According to SCAN, In2Ga3P2Sb3 (space group Imm2, #44) (remark: doubtful: it includes the strain energy of another functional's geometry) has a mixing enthalpy with respect to Imm2 In5P2Sb3 and Imm2 Ga5P2Sb3 of -6.337 meV atom⁻¹.